{"formula": "Pb3S2Se", "sg": "P-3m1", "case": "(11-20)-oriented surface, 4.2 Å film", "xc": "PBEsol", "electron affinity [eV]": 3.18}